DFT results

[r2SCAN+rVV10//rev-vdW-DF2] the reaction RuO(dmbd)* → RuO* + dmbd* on Ru(0001), dmbd: 2,3-dimethylbutadiene (remark: this method puts whole depositions too far uphill): reaction energy with each species adsorbed separately = -0.22 eV
[RPBE//rev-vdW-DF2] cyclo[C(CHCH)CHCHCHCH]* + O* → cyclo[C(CHC)CHCHCHCH]* + OH* on Mo(110) (remark: not checked against measurements): reaction energy with each species adsorbed separately = 0.87 eV